We ran r2SCAN+rVV10 on O2 adsorbed on Ge(100)-(2×1), with one Cl on each dimer atom (coverage 0.78 per nm², intact) (remark: not checked against measurements; distant slab atoms move, so it may depend on the cell's size; at best metastable, as a reacted form is lower in r2SCAN+rVV10; a bond of the surface opens) and found that its adsorption energy (negative if bound) is -0.32 eV.

We ran DFT (PBEsol) on the band of the Si-O stretch of O bonded to Hf and Si (mixed with the Hf-O stretch of O bonded to Hf and Si; one mode per cell) at the reacting site before the step O-HfCl3* + H2O → O-HfCl2(OH)* + HCl (earlier: HfCl4 binds at O-H and loses Cl as HCl) on α-cristobalite SiO2(101) surface with 4.9 single silanol groups per nm² (1.6 nm² cell) (remark: not checked against measurements; rough, from few k-points) and found that its infrared intensity (per cell, summed over both in-plane directions) is 300 km/mol.

We ran PW6B95-D3(BJ)//ωB97X-D3(BJ) on the product complex for the gas-phase ligand-exchange reaction GaF3 + AlH3 → GaHF2 + AlH2F (singlet) (remark: not checked against measurements) and found that its enthalpy at 298 K relative to the separated reactants is -315.8 kJ/mol.

We ran BEEF-vdW on rescaled rev-vdW-DF2 geometries on Al/Rh-terminated RhAl(110) with F in a subsurface interstitial position (1.3 F atoms/nm², most stable site 2.15 to 4.3 Å deep) (remark: the same calculation in rev-vdW-DF2 missed its lab check on pure metals) and found that its absorption energy (F taken from gaseous HF minus ½ H2, negative if exothermic) is 3.60 eV.

When a surface N atom (bonded to 2 H and Si, and to Ru of the adsorbate; donating an H bond to N; 0.1 Å above the adsorbate-free surface's top heavy atom) beside the adsorbed product of the step Ru(dmbd)(CO)3 → Ru(dmbd)(CO)2* + CO (dmbd = 2,3-dimethylbutadiene) on NH2/NH-terminated β-Si3N4(0001) with 6.0 NH2 nm⁻² and 6.0 NH nm⁻² (coverage 0.67 per nm²) is calculated with r2SCAN ΔSCF on r2SCAN+rVV10 geometries (remark: its lab check passed, but had no case like this; the product may have lower forms), the core-level N 1s binding energy (from the vacuum level of the adsorbate-free surface, calibrated to one measured line) is 402.55 eV, the core-level N 1s binding-energy shift (relative to the substrate's own line) is 2.13 eV, the initial-state part of the N 1s shift (relative to the substrate's own line) is 1.70 eV and the final-state (screening) part of the N 1s shift (relative to the substrate's own line) is 0.43 eV.

We ran DD-PBE0 on r2SCAN+rVV10 geometries on r-TiO2 (rutile phase) ((111) film at -3% biaxial strain, space group Cm) (remark: not checked against measurements) and found that its computed band gap is 3.05 eV.

We ran LAK ΔSCF on r2SCAN geometries on a Zn atom (neighbours O at 1.90, 1.95, 1.97 and 2.10 Å; nearest metal Zn at 2.75 Å) in a-In–Ga–Zn–O with cation ratio In:Ga:Zn = 1:3:6 (defect-free, quenched sample 2) (remark: not checked against measurements; a learned potential made the glass) and found that its core-level Zn 2p binding-energy shift (relative to its element's mean in the defect-free film) is -0.01 eV.

When an additional In atom in carbon-doped oxide (SiCOH) with one methyl per Si atom (charge 0, mean over cells' lowest sites) is calculated with DFT (r2SCAN) (remark: this method missed its lab check; the glass is a bond-switching model), the distance from In to its nearest atom is 2.79 Å.